Simulation summary

trigonal GeSi3O8 (#143)
functional: DFT-r2SCAN
computed direct band gap: 5.510 eV

Ga2Al3Sb5 (R3m)
functional: DFT-r2SCAN
electron band mass: 0.08 mₑ